Simulation summary

| Compound | Case | Method | Remark | Adsorption energy before reaction, E(adsorbed) − E(separated) [eV] | Reaction energy with both reactants and products at infinite separation [eV] | Energy change from separated reactants to products still adsorbed on the surface [eV] | E_des (product) [eV] |
|---|---|---|---|---|---|---|---|
| otherwise H-covered 4H-SiC(11-20) | reaction H(g) + NH2* → NH* + H2(g) (abstraction by a radical) at a surface Si atom, a neighbouring C bears H, 1.07 nm² cell | r²SCAN+rVV10 | not checked against measurements | -0.11 | 0.11 | 0.06 | 0.05 |